DFT results

reaction Ru(CH3)Cp(CO)2* → Ru(CH2)Cp(CO)2* + H* on Ru(0001) precovered with 10.1 O per nm², 1.59 nm² cell
functional: harmonic transition-state theory on optB88-vdW//rev-vdW-DF2
remark: the same calculation in rev-vdW-DF2 missed its lab check on clean surfaces' barriers; any barrier to entering the layer is left out; may be too fast, as any rise to the separated fragments isn't counted
base-10 logarithm of the reaction probability per incident gas molecule at 300 °C, if not blocked by the layer: -5.8

the reaction Rh(Me-amd)(CO)2* → Rh(Me-amd)(CO)* + CO* on Rh(111) precovered with 6.4 CH3 per nm², 1.57 nm² cell, Me-amd: N,N'-dimethylacetamidinate
functional: harmonic transition-state theory on optB88-vdW//rev-vdW-DF2
remark: the same calculation in rev-vdW-DF2 missed its lab check on clean surfaces' barriers; the saddle has no imaginary mode on a rigid slab; any barrier to entering the layer is left out; may be too fast, as any rise to the separated fragments isn't counted
base-10 logarithm of the reaction probability per incident gas molecule at 300 °C, if not blocked by the layer: 0.0

the reaction Si3H8* → SiH3SiH2SiH2* + H* on Si-terminated HfSi(210) (axes b < c < a)
functional: harmonic transition-state theory on rev-vdW-DF2
remark: this method missed its lab check on barriers
log10 of the reaction probability per gas-surface collision at 300 °C: 0.0

loss of one H atom from adsorbed HCHO to the Mo(110) surface, leaving HCO* and H*, at a PF₃ precoverage of 3.6 per nm², 1.12 nm² cell
functional: harmonic transition-state theory on r2SCAN+rVV10//rev-vdW-DF2
remark: the same calculation in rev-vdW-DF2 missed its lab check on clean surfaces' barriers; any barrier to entering the layer is left out
base-10 logarithm of the reaction probability per incident gas molecule at 300 °C, if not blocked by the layer: 0.0

reaction Ru(C6H6)(chd)* → Ru(cyclo[CCHCHCHCHCH])(chd)* + H* on Al-terminated RuAl(100) precovered with 22.3 Ru per nm², 1.61 nm² cell, chd: 1,3-cyclohexadiene
functional: harmonic transition-state theory on optB88-vdW//rev-vdW-DF2
remark: the same calculation in rev-vdW-DF2 missed its lab check on clean surfaces' barriers; the barrier may be far too high, as the path may not begin at the reactant's lowest pose; the program warned about an electronic state; the search may have missed a lower arrangement of the layer; a lower path, on which other bonds change too, may exist; the barrier may be too low, as DFT didn't follow the whole path; may be too fast, as any rise to the separated fragments isn't counted
log10 of the reaction probability per gas-surface collision at 300 °C: 0.0

H transfer from adsorbed H₂O to the surface, leaving adsorbed OH, on Ir(211) already bearing 1.6 MeCp ligands per square nanometer, 1.82 nm² cell
functional: harmonic transition-state theory on RPBE//rev-vdW-DF2
remark: any barrier to entering the layer is left out
base-10 logarithm of the reaction probability per incident gas molecule at 300 °C, if not blocked by the layer: -5.3

reaction Co(tmeda)Cl2* → Co(tmeda)Cl* + Cl* on Si-terminated CoSi2(111) precovered with 8.1 Cl per nm², 1.49 nm² cell, tmeda: tetramethylethylenediamine
functional: harmonic transition-state theory on r2SCAN+rVV10//rev-vdW-DF2
remark: the same calculation in rev-vdW-DF2 missed its lab check on clean surfaces' barriers; the barrier may be far too high, as the path may not begin at the reactant's lowest pose; the surface itself rearranges; only an estimate, as no saddle converged; may be too fast, as any rise to the separated fragments isn't counted
base-10 logarithm of the reaction probability per incident gas molecule at 300 °C, if not blocked by the layer: -17.1

reaction HN(CH3)2* → N(CH3)2* + H* on Al-terminated γ-TiAl(110) precovered with 8.8 C per nm², 1.37 nm² cell
functional: harmonic transition-state theory on rev-vdW-DF2
remark: this method missed its lab check on clean surfaces' barriers; the layer has a lower arrangement that the search missed; the surface itself rearranges; counts from the reactant's rearranged layer; may include a further rebuilding of the surface; the layer is metastable; any barrier to entering the layer is left out
base-10 logarithm of the reaction probability per incident gas molecule at 300 °C, if not blocked by the layer: 0.0

SiHCl₃* → SiHCl₂* + Cl* on tetragonal MoSi₂(112), Si-terminated, 8.1 CO nm⁻² precoverage, 1.24 nm² cell
functional: harmonic transition-state theory on RPBE//rev-vdW-DF2
remark: the layer has a lower arrangement that the search missed; the barrier may be too high, as the path starts above the reactants' lowest state; the surface itself rearranges; counts from the reactant's rearranged layer; the top may be too high, as its layer is in a higher form than the reactant's; may include a further rebuilding of the surface; a lower path, on which other bonds change too, may exist; may be too fast, as any rise to the separated fragments isn't counted
base-10 logarithm of the reaction probability per incident gas molecule at 300 °C, if not blocked by the layer: -17.4

the reaction SiH3N(CH3)2* → N(CH3)2* + SiH3* on Si-terminated NiSi2(111) precovered with 5.2 CH2CHCH2 per nm², 1.15 nm² cell
functional: harmonic transition-state theory on optB88-vdW//rev-vdW-DF2
remark: the same calculation in rev-vdW-DF2 missed its lab check on clean surfaces' barriers; the layer has a lower arrangement that the search missed; the barrier may be too high, as the path starts above the reactants' lowest state; the surface itself rearranges; the search may have missed a lower arrangement of the layer; the path may rise further; only an estimate, as no saddle converged; may be too fast, as any rise to the separated fragments isn't counted
base-10 logarithm of the reaction probability per incident gas molecule at 300 °C, if not blocked by the layer: -23.2

reaction Cu(Me-amd)* → Cu* + Me-amd* on Al-terminated θ-CuAl2(001) precovered with 6.2 C2H5 per nm², 1.46 nm² cell, Me-amd: N,N'-dimethylacetamidinate
functional: harmonic transition-state theory on RPBE//rev-vdW-DF2
remark: the layer has a lower arrangement that the search missed; the barrier may be far too high, as the path may not begin at the reactant's lowest pose; the saddle has no imaginary mode on a rigid slab; the surface itself rearranges; may be too fast, as any rise to the separated fragments isn't counted
base-10 logarithm of the reaction probability per incident gas molecule at 300 °C, if not blocked by the layer: -16.1

Si₃H₈* ⟶ SiH₃SiH₂* + SiH₃* on Co/Si-terminated CoSi(100) with a CH₂CHCH₂ areal density of 3.4 per nm², 1.17 nm² cell
functional: harmonic transition-state theory on optB88-vdW//rev-vdW-DF2
remark: the same calculation in rev-vdW-DF2 missed its lab check on clean surfaces' barriers; the barrier may be far too high, as the path may not begin at the reactant's lowest pose; the layer rearranges into a higher form than its reference, and a lower one may exist; a lower path, on which other bonds change too, may exist
base-10 logarithm of the reaction probability per incident gas molecule at 300 °C, if not blocked by the layer: -16.1

reaction TaCl₅* → TaCl₄* + Cl* on Si-terminated TaSi₂(10-12) precovered with 7.9 Cl per nm², 1.53 nm² cell
functional: harmonic transition-state theory on r2SCAN+rVV10//rev-vdW-DF2
remark: the same calculation in rev-vdW-DF2 missed its lab check on clean surfaces' barriers; the layer has a lower arrangement that the search missed; the saddle has no imaginary mode on a rigid slab; the surface itself rearranges; counts from the reactant's rearranged layer; the top may be too high, as its layer is in a higher form than the reactant's; may include a further rebuilding of the surface; may be too fast, as any rise to the separated fragments isn't counted
base-10 logarithm of the reaction probability per incident gas molecule at 300 °C, if not blocked by the layer: -18.4

reaction Pt(CH3)2(CO)2* → Pt(CH3)2(CO)* + CO* on Si-terminated PtSi(011) (axes b < a < c) precovered with 5.7 I per nm², 1.58 nm² cell
functional: harmonic transition-state theory on optB88-vdW//rev-vdW-DF2
remark: the same calculation in rev-vdW-DF2 missed its lab check on clean surfaces' barriers; the barrier may be too high, as the path starts above the reactants' lowest state; no saddle was found on the path; may be too fast, as any rise to the separated fragments isn't counted
base-10 logarithm of the reaction probability per incident gas molecule at 300 °C, if not blocked by the layer: -5.8

dissociation of adsorbed TaCl₅ into adsorbed TaCl₄ and Cl on the Ta-covered, Al-terminated Al₃Ta(110) surface (17.9 Ta nm⁻²), 1.4 nm² cell
functional: harmonic transition-state theory on optB88-vdW//rev-vdW-DF2
remark: the same calculation in rev-vdW-DF2 missed its lab check on clean surfaces' barriers; may be too fast, as any rise to the separated fragments isn't counted; further bonds break past the saddle
log10 of the reaction probability per gas-surface collision at 300 °C: 0.0

F transfer to the surface (WOF₄* → WOF₃* + F*) on the Si-terminated (112) slab of tetragonal WSi₂ with a preadsorbed W layer of 18.5 atoms nm⁻², 1.24 nm² cell
functional: harmonic transition-state theory on r2SCAN+rVV10//rev-vdW-DF2
remark: the same calculation in rev-vdW-DF2 missed its lab check on clean surfaces' barriers; the layer is metastable; only an estimate, as no saddle converged; may be too fast, as any rise to the separated fragments isn't counted
log10 of the reaction probability per gas-surface collision at 300 °C: 0.0

SiF₄(ads) → SiF₃(ads) + F(ads) over F-precovered (12.3 per nm²) Ru/Si-terminated RuSi(110) of the CsCl type, 0.97 nm² cell
functional: harmonic transition-state theory on r2SCAN+rVV10//rev-vdW-DF2
remark: the same calculation in rev-vdW-DF2 missed its lab check on clean surfaces' barriers; the layer has a lower arrangement that the search missed; the surface itself rearranges; counts from the reactant's rearranged layer; may include a further rebuilding of the surface
base-10 logarithm of the reaction probability per incident gas molecule at 300 °C, if not blocked by the layer: -17.3

reaction AlH3(N(CH3)3)* → AlH2(N(CH3)3)* + H* on Al/Rh-terminated RhAl(110) precovered with 15.8 Rh per nm², 1.01 nm² cell
functional: harmonic transition-state theory on RPBE//rev-vdW-DF2
remark: may be too fast, as any rise to the separated fragments isn't counted
log10 of the reaction probability per gas-surface collision at 300 °C: 0.0

IrCl₃(ads) → IrCl₂(ads) + Cl(ads) on Si-terminated IrSi(011), axes b < a < c, at an I precoverage of 8.3 nm⁻², 1.57 nm² cell
functional: harmonic transition-state theory on optB88-vdW//rev-vdW-DF2
remark: the same calculation in rev-vdW-DF2 missed its lab check on clean surfaces' barriers; the layer rearranges into a higher form than its reference, and a lower one may exist; any barrier to entering the layer is left out; only an estimate, as no saddle converged; may be too fast, as any rise to the separated fragments isn't counted
base-10 logarithm of the reaction probability per incident gas molecule at 300 °C, if not blocked by the layer: 0.0

fragmentation of adsorbed Si₂Cl₆ into adsorbed SiCl₂SiCl₃ and one chlorine adatom on the Si-terminated (111) face of C54 TiSi₂ precovered with bromine at an areal density of 8.8 atoms/nm², 1.36 nm² cell
functional: harmonic transition-state theory on RPBE//rev-vdW-DF2
remark: the layer has a lower arrangement that the search missed; the barrier may be too high, as the path starts above the reactants' lowest state; the surface itself rearranges; counts from the reactant's rearranged layer; the top may be too high, as its layer is in a higher form than the reactant's; the search may have missed a lower arrangement of the layer; may include a further rebuilding of the surface; the layer is metastable; the barrier may be too low, as DFT didn't follow the whole path; may be too fast, as any rise to the separated fragments isn't counted
base-10 logarithm of the reaction probability per incident gas molecule at 300 °C, if not blocked by the layer: -41.2